Task: estimate the GGA-PBE result for NbWMo2 in Pm (biaxially strained by -1.5% in the (001) plane).
Answer: lattice constant a 5.243 Å, lattice constant b 4.458 Å, lattice constant c 5.615 Å, density 12.04 g/cm³, mean distance to the nearest neighbour 2.721 Å and shortest distance from Nb to its first shell of neighbours 2.739 Å

Q: What does PBE0@PBE give for In2TeSe in R3m (at 8 gigapascals)?
A: The theoretical band gap is 1.4 eV.

Q: What does GGA-PBE give for SnSi4C5 in R3m (+4.5% shear strain between [1-100] and [0001])?
A: The mean electron mass is 0.39 electron masses.

Q: What does SevenNet-0 (machine-learned potential) give for In2PAs in R3m?
A: The elastic constant C44 is 19.97 GPa, the Poisson's ratio (Hill average) is 0.305, the Vickers hardness (empirical estimate) is 3.358 GPa, the longitudinal speed of sound in a polycrystal is 3.986 km/s, the transverse speed of sound in a polycrystal is 2.111 km/s and the elastic Debye temperature is 231.6 K.